{"formula": "tetragonal Ca2IrInN", "sg": "P4/mmm", "case": "Mn-for-Ir substitution (MnIr), 1 out of 6", "xc": "r2SCAN", "remark": "doubtful", "total magnetization of the cell [Bohr magnetons]": 2.737}
{"formula": "Gd2SCl4", "sg": "C2/c", "case": "neutral S-on-Cl antisite (next to 2 Gd), 28-atom cell", "xc": "PBEsol", "total magnetization of the cell [Bohr magnetons]": 57, "highest spin magnetic moment among all atomic sites [Bohr magnetons]": 6.936}
{"formula": "cubic Fe3Ge", "sg": "Fm-3m", "xc": "PBEsol", "remark": "doubtful", "total magnetization of the cell [Bohr magnetons]": 20.42}
{"formula": "trigonal Mg2Cd4SeTe5", "sg": "P3m1", "case": "As-for-Te substitution (AsTe) (site 1 of 5), 1 out of 15", "xc": "HSE06", "remark": "doubtful", "total magnetization of the cell [Bohr magnetons]": 0.000, "highest spin magnetic moment among all atomic sites [Bohr magnetons]": 0.035}